Simulation summary

rhombohedral KTlInTiCl6 in R3, +2% biaxial strain in the (11-20) plane, other dimensions held by MACE-MPA-0 (machine-learned potential) → E_strain 2.645 meV per atom, mean in-plane normal stress in the tension-positive convention 0.617 GPa
fcc Rh, +2% biaxial strain in the (110) plane by PBEsol → density of states within about 0.2 eV of the Fermi energy 1.378 states/eV per atom, Fermi velocity averaged over the Fermi surface 5.807 10⁵ m/s, E_strain 20.33 meV per atom, mean in-plane normal stress in the tension-positive convention 11.49 GPa